First-principles data

| compound | symmetry | theory | bulk elastic modulus [GPa] |
|---|---|---|---|
| Ge<sub>4</sub>Ru<sub>3</sub>W | R3 | PBEsol | 202 |